We ran PBE+D3(BJ) on a nanosheet of NbWSe4 (space group Pmn21) (2 layers) and found that its avg. NN distance r_NN is 2.569 Å, its out-of-plane distance between the outermost atoms is 9.938 Å and its mean interlayer spacing ⟨d⟩ is 6.171 Å.

When a nanosheet of ordered Sn0.5Ge0.5S (space group Pmc21) (3 layers) is calculated with rVV10, the avg. NN distance r_NN is 2.534 Å, the out-of-plane distance between the outermost atoms is 13.89 Å and the mean interlayer spacing ⟨d⟩ is 5.555 Å.

When the (100) surface plane of CeCu2SiGe (space group I4mm) (4.1 Å film) is calculated with GGA-PBEsol, the avg. NN distance r_NN is 2.466 Å, the separation of the film's two opposite outermost atomic planes is 2.496 Å and the shortest nearest-neighbor distance is 2.314 Å.

We ran PBE+D3(BJ) on a nanosheet of PtS2 (space group P-3m1) (4 layers) and found that its avg. NN distance r_NN is 2.394 Å, its out-of-plane distance between the outermost atoms is 16.61 Å and its mean interlayer spacing ⟨d⟩ is 4.719 Å.

When the (100) surface plane of rutile VO2 (6.8 Å film) is calculated with GGA-PBEsol, the avg. NN distance r_NN is 1.822 Å, the separation of the film's two opposite outermost atomic planes is 6.469 Å and the shortest nearest-neighbor distance is 1.771 Å.

We ran GGA-PBE on the (001) surface plane of NiAl (space group Pmmn) (20.4 Å film) and found that its avg. NN distance r_NN is 2.457 Å, its separation of the film's two opposite outermost atomic planes is 18.64 Å and its shortest nearest-neighbor distance is 2.440 Å.

We ran GGA-PBEsol on the (110) surface plane of Ni3Sn2Bi2 (space group C2/m) (3.9 Å film) and found that its avg. NN distance r_NN is 2.509 Å, its separation of the film's two opposite outermost atomic planes is 3.184 Å and its shortest nearest-neighbor distance is 2.482 Å.

When the (11-20) surface of AlB2-type ZrB2 (space group P6/mmm) (6.3 Å film) is calculated with r²SCAN, the avg. NN distance r_NN is 2.001 Å, the separation of the film's two opposite outermost atomic planes is 4.936 Å and the shortest nearest-neighbor distance is 1.733 Å.